Calculated properties

Task: estimate the HSE06 + spin-orbit coupling result for n-type conduction in tetragonal Mg1 Te4 Zn3 [#121].
Answer: Seebeck coefficient at 300 K and a carrier concentration of 1e+18 cm⁻³ -247 μV K⁻¹, Seebeck coefficient at 300 K and a carrier concentration of 1e+19 cm⁻³ -90 μV K⁻¹ and Seebeck coefficient at 300 K and a carrier concentration of 1e+20 cm⁻³ -53 μV K⁻¹

Q: What does r²SCAN + spin-orbit coupling give for hole transport in rhombohedral Ag3 S8 Ti1 Y3 [#166] (remark: The undoped crystal's own electrons and holes change the coefficient by 10 μV/K or more up to 10¹⁹ per cm³ at 900 K, and the second set's often at heavier doping and lower temperature too. Those values hang on the gap, and on giving electrons and holes the same relaxation time. r2SCAN usually makes a gap too narrow. HSE06 gives these bands a gap of 1.70 eV)?
A: The Seebeck coefficient at 300 K and a carrier concentration of 1e+18 cm⁻³ is 613 μV K⁻¹, the Seebeck coefficient at 300 K and a carrier concentration of 1e+19 cm⁻³ is 415 μV K⁻¹, the Seebeck coefficient at 300 K and a carrier concentration of 1e+20 cm⁻³ is 221 μV K⁻¹ and the Seebeck coefficient at 300 K and a carrier concentration of 1e+21 cm⁻³ is 52 μV K⁻¹.

Q: What does r²SCAN + spin-orbit coupling give for hole transport in monoclinic Mg1 O6 V2 [#15]?
A: The Seebeck coefficient at 300 K and a carrier concentration of 1e+18 cm⁻³ is 670 μV K⁻¹, the Seebeck coefficient at 300 K and a carrier concentration of 1e+19 cm⁻³ is 472 μV K⁻¹, the Seebeck coefficient at 300 K and a carrier concentration of 1e+20 cm⁻³ is 277 μV K⁻¹ and the Seebeck coefficient at 300 K and a carrier concentration of 1e+21 cm⁻³ is 105 μV K⁻¹.

Task: estimate the r²SCAN + spin-orbit coupling result for n-type conduction in trigonal Au3 Cs1 S2 [#164].
Answer: Seebeck coefficient at 300 K and a carrier concentration of 1e+18 cm⁻³ -400 μV K⁻¹, Seebeck coefficient at 300 K and a carrier concentration of 1e+19 cm⁻³ -228 μV K⁻¹, Seebeck coefficient at 300 K and a carrier concentration of 1e+20 cm⁻³ -120 μV K⁻¹ and Seebeck coefficient at 300 K and a carrier concentration of 1e+21 cm⁻³ -56 μV K⁻¹

Q: What does HSE06 + spin-orbit coupling give for n-type conduction in monoclinic Mg1 O6 Y2 Zr1 [#14]?
A: The Seebeck coefficient at 300 K and a carrier concentration of 1e+18 cm⁻³ is -531 μV K⁻¹, the Seebeck coefficient at 300 K and a carrier concentration of 1e+19 cm⁻³ is -334 μV K⁻¹, the Seebeck coefficient at 300 K and a carrier concentration of 1e+20 cm⁻³ is -154 μV K⁻¹ and the Seebeck coefficient at 300 K and a carrier concentration of 1e+21 cm⁻³ is -43 μV K⁻¹.

Task: estimate the HSE06 + spin-orbit coupling result for n-type conduction in orthorhombic Au3 Nb1 Se2 Te2 [#35].
Answer: Seebeck coefficient at 300 K and a carrier concentration of 1e+18 cm⁻³ -575 μV K⁻¹, Seebeck coefficient at 300 K and a carrier concentration of 1e+19 cm⁻³ -379 μV K⁻¹, Seebeck coefficient at 300 K and a carrier concentration of 1e+20 cm⁻³ -205 μV K⁻¹ and Seebeck coefficient at 300 K and a carrier concentration of 1e+21 cm⁻³ -96 μV K⁻¹

Q: What does HSE06 + spin-orbit coupling give for hole transport in delafossite AgRhO2 [#166]?
A: The Seebeck coefficient at 300 K and a carrier concentration of 1e+18 cm⁻³ is 730 μV K⁻¹, the Seebeck coefficient at 300 K and a carrier concentration of 1e+19 cm⁻³ is 532 μV K⁻¹, the Seebeck coefficient at 300 K and a carrier concentration of 1e+20 cm⁻³ is 334 μV K⁻¹ and the Seebeck coefficient at 300 K and a carrier concentration of 1e+21 cm⁻³ is 144 μV K⁻¹.

Task: estimate the HSE06 + spin-orbit coupling result for electrons in SrZnBi2 [I4/mmm].
Answer: Seebeck coefficient at 300 K and a carrier concentration of 1e+18 cm⁻³ -6 μV K⁻¹, Seebeck coefficient at 300 K and a carrier concentration of 1e+19 cm⁻³ -10 μV K⁻¹, Seebeck coefficient at 300 K and a carrier concentration of 1e+20 cm⁻³ -43 μV K⁻¹ and Seebeck coefficient at 300 K and a carrier concentration of 1e+21 cm⁻³ -54 μV K⁻¹

Task: estimate the r²SCAN + spin-orbit coupling result for hole transport in beta-Sr2GeN2 (remark: The undoped crystal's own electrons and holes change the coefficient by 10 μV/K or more up to 10²⁰ per cm³ at 300 K, up to 10²⁰ at 600 K and up to 10²⁰ at 900 K, and the second set's often at heavier doping and lower temperature too. Those values, of which some even have their sign reversed, hang on the overlap, and on giving electrons and holes the same relaxation time. r2SCAN can close a real gap. HSE06 gives these bands a gap of 0.01 eV).
Answer: Seebeck coefficient at 300 K and a carrier concentration of 1e+18 cm⁻³ -9 μV K⁻¹, Seebeck coefficient at 300 K and a carrier concentration of 1e+19 cm⁻³ 1 μV K⁻¹, Seebeck coefficient at 300 K and a carrier concentration of 1e+20 cm⁻³ 54 μV K⁻¹ and Seebeck coefficient at 300 K and a carrier concentration of 1e+21 cm⁻³ 22 μV K⁻¹

Task: estimate the r²SCAN + spin-orbit coupling result for n-type conduction in monoclinic Ag1 P1 S3 [#12].
Answer: Seebeck coefficient at 300 K and a carrier concentration of 1e+18 cm⁻³ -551 μV K⁻¹, Seebeck coefficient at 300 K and a carrier concentration of 1e+19 cm⁻³ -354 μV K⁻¹, Seebeck coefficient at 300 K and a carrier concentration of 1e+20 cm⁻³ -168 μV K⁻¹ and Seebeck coefficient at 300 K and a carrier concentration of 1e+21 cm⁻³ -50 μV K⁻¹

Task: estimate the r²SCAN + spin-orbit coupling result for holes in LuNbO4 [C2/m] (remark: The holes are so heavy that they may hop rather than move in bands, which the calculation assumes).
Answer: Seebeck coefficient at 300 K and a carrier concentration of 1e+18 cm⁻³ 789 μV K⁻¹, Seebeck coefficient at 300 K and a carrier concentration of 1e+19 cm⁻³ 591 μV K⁻¹, Seebeck coefficient at 300 K and a carrier concentration of 1e+20 cm⁻³ 392 μV K⁻¹ and Seebeck coefficient at 300 K and a carrier concentration of 1e+21 cm⁻³ 190 μV K⁻¹

Task: estimate the HSE06 + spin-orbit coupling result for n-type conduction in monoclinic Mg1 O6 P2 [#15].
Answer: Seebeck coefficient at 300 K and a carrier concentration of 1e+18 cm⁻³ -406 μV K⁻¹, Seebeck coefficient at 300 K and a carrier concentration of 1e+19 cm⁻³ -215 μV K⁻¹ and Seebeck coefficient at 300 K and a carrier concentration of 1e+20 cm⁻³ -69 μV K⁻¹

Task: estimate the r²SCAN + spin-orbit coupling result for n-type conduction in triclinic Bi2 Ca1 F12 [#2].
Answer: Seebeck coefficient at 300 K and a carrier concentration of 1e+18 cm⁻³ -513 μV K⁻¹, Seebeck coefficient at 300 K and a carrier concentration of 1e+19 cm⁻³ -317 μV K⁻¹, Seebeck coefficient at 300 K and a carrier concentration of 1e+20 cm⁻³ -139 μV K⁻¹ and Seebeck coefficient at 300 K and a carrier concentration of 1e+21 cm⁻³ -29 μV K⁻¹

Q: What does r²SCAN + spin-orbit coupling give for n-type conduction in rhombohedral Li1 O6 Sr3 Ta1 [#167]?
A: The Seebeck coefficient at 300 K and a carrier concentration of 1e+18 cm⁻³ is -630 μV K⁻¹, the Seebeck coefficient at 300 K and a carrier concentration of 1e+19 cm⁻³ is -432 μV K⁻¹, the Seebeck coefficient at 300 K and a carrier concentration of 1e+20 cm⁻³ is -242 μV K⁻¹ and the Seebeck coefficient at 300 K and a carrier concentration of 1e+21 cm⁻³ is -89 μV K⁻¹.

Q: What does r²SCAN + spin-orbit coupling give for hole transport in matlockite-type PbIF?
A: The Seebeck coefficient at 300 K and a carrier concentration of 1e+18 cm⁻³ is 498 μV K⁻¹, the Seebeck coefficient at 300 K and a carrier concentration of 1e+19 cm⁻³ is 304 μV K⁻¹, the Seebeck coefficient at 300 K and a carrier concentration of 1e+20 cm⁻³ is 141 μV K⁻¹ and the Seebeck coefficient at 300 K and a carrier concentration of 1e+21 cm⁻³ is 92 μV K⁻¹.

Task: estimate the r²SCAN + spin-orbit coupling result for n-type conduction in rhombohedral Ag1 Bi1 Te2 [#166] (remark: The undoped crystal's own electrons and holes change the coefficient by 10 μV/K or more up to 10²⁰ per cm³ at 300 K, up to 10²⁰ at 600 K and up to 10²⁰ at 900 K, and the second set's often at heavier doping and lower temperature too. Those values, of which some even have their sign reversed, hang on the overlap, and on giving electrons and holes the same relaxation time. r2SCAN can close a real gap. HSE06 gives these bands a gap of 0.15 eV).
Answer: Seebeck coefficient at 300 K and a carrier concentration of 1e+18 cm⁻³ 17 μV K⁻¹, Seebeck coefficient at 300 K and a carrier concentration of 1e+19 cm⁻³ -7 μV K⁻¹, Seebeck coefficient at 300 K and a carrier concentration of 1e+20 cm⁻³ -98 μV K⁻¹ and Seebeck coefficient at 300 K and a carrier concentration of 1e+21 cm⁻³ -38 μV K⁻¹

Q: What does r²SCAN + spin-orbit coupling give for holes in Na6(SO4)2ClF [Fm-3m] (remark: The holes are so heavy that they may hop rather than move in bands, which the calculation assumes)?
A: The Seebeck coefficient at 300 K and a carrier concentration of 1e+18 cm⁻³ is 913 μV K⁻¹, the Seebeck coefficient at 300 K and a carrier concentration of 1e+19 cm⁻³ is 715 μV K⁻¹, the Seebeck coefficient at 300 K and a carrier concentration of 1e+20 cm⁻³ is 517 μV K⁻¹ and the Seebeck coefficient at 300 K and a carrier concentration of 1e+21 cm⁻³ is 319 μV K⁻¹.

Q: What does HSE06 + spin-orbit coupling give for n-type conduction in NZP-type CdZr4(PO4)6 (remark: The electrons are so heavy that they may hop rather than move in bands, which the calculation assumes)?
A: The Seebeck coefficient at 300 K and a carrier concentration of 1e+18 cm⁻³ is -725 μV K⁻¹, the Seebeck coefficient at 300 K and a carrier concentration of 1e+19 cm⁻³ is -526 μV K⁻¹, the Seebeck coefficient at 300 K and a carrier concentration of 1e+20 cm⁻³ is -326 μV K⁻¹ and the Seebeck coefficient at 300 K and a carrier concentration of 1e+21 cm⁻³ is -105 μV K⁻¹.

Task: estimate the HSE06 + spin-orbit coupling result for hole transport in tetragonal Au1 Na3 O2 [#136] (remark: The holes are so heavy that they may hop rather than move in bands, which the calculation assumes).
Answer: Seebeck coefficient at 300 K and a carrier concentration of 1e+18 cm⁻³ 683 μV K⁻¹, Seebeck coefficient at 300 K and a carrier concentration of 1e+19 cm⁻³ 485 μV K⁻¹, Seebeck coefficient at 300 K and a carrier concentration of 1e+20 cm⁻³ 289 μV K⁻¹ and Seebeck coefficient at 300 K and a carrier concentration of 1e+21 cm⁻³ 108 μV K⁻¹

Q: What does r²SCAN + spin-orbit coupling give for n-type conduction in tetragonal Cu1 In2 P1 S2 [#119] (remark: The undoped crystal's own electrons and holes change the coefficient by 10 μV/K or more up to 10¹⁸ per cm³ at 600 K and up to 10¹⁹ at 900 K, and the second set's often at heavier doping and lower temperature too. Those values hang on the gap, and on giving electrons and holes the same relaxation time. r2SCAN usually makes a gap too narrow. HSE06 gives these bands a gap of 0.97 eV)?
A: The Seebeck coefficient at 300 K and a carrier concentration of 1e+18 cm⁻³ is -174 μV K⁻¹, the Seebeck coefficient at 300 K and a carrier concentration of 1e+19 cm⁻³ is -63 μV K⁻¹ and the Seebeck coefficient at 300 K and a carrier concentration of 1e+20 cm⁻³ is -24 μV K⁻¹.

Task: estimate the r²SCAN + spin-orbit coupling result for hole transport in trigonal Ca2 Ga2 S3 Se2 [#164].
Answer: Seebeck coefficient at 300 K and a carrier concentration of 1e+18 cm⁻³ 531 μV K⁻¹, Seebeck coefficient at 300 K and a carrier concentration of 1e+19 cm⁻³ 336 μV K⁻¹, Seebeck coefficient at 300 K and a carrier concentration of 1e+20 cm⁻³ 165 μV K⁻¹ and Seebeck coefficient at 300 K and a carrier concentration of 1e+21 cm⁻³ 36 μV K⁻¹

Q: What does r²SCAN + spin-orbit coupling give for n-type conduction in orthorhombic Li3 Nb1 O4 [#31] (remark: The electrons are so heavy that they may hop rather than move in bands, which the calculation assumes)?
A: The Seebeck coefficient at 300 K and a carrier concentration of 1e+18 cm⁻³ is -741 μV K⁻¹, the Seebeck coefficient at 300 K and a carrier concentration of 1e+19 cm⁻³ is -543 μV K⁻¹, the Seebeck coefficient at 300 K and a carrier concentration of 1e+20 cm⁻³ is -346 μV K⁻¹ and the Seebeck coefficient at 300 K and a carrier concentration of 1e+21 cm⁻³ is -162 μV K⁻¹.

Task: estimate the HSE06 + spin-orbit coupling result for holes in YBS3 [P21/c].
Answer: Seebeck coefficient at 300 K and a carrier concentration of 1e+18 cm⁻³ 607 μV K⁻¹, Seebeck coefficient at 300 K and a carrier concentration of 1e+19 cm⁻³ 409 μV K⁻¹, Seebeck coefficient at 300 K and a carrier concentration of 1e+20 cm⁻³ 216 μV K⁻¹ and Seebeck coefficient at 300 K and a carrier concentration of 1e+21 cm⁻³ 71 μV K⁻¹

Q: What does HSE06 + spin-orbit coupling give for holes in Zn5Te4S [Imm2]?
A: The Seebeck coefficient at 300 K and a carrier concentration of 1e+18 cm⁻³ is 433 μV K⁻¹, the Seebeck coefficient at 300 K and a carrier concentration of 1e+19 cm⁻³ is 245 μV K⁻¹, the Seebeck coefficient at 300 K and a carrier concentration of 1e+20 cm⁻³ is 83 μV K⁻¹ and the Seebeck coefficient at 300 K and a carrier concentration of 1e+21 cm⁻³ is 23 μV K⁻¹.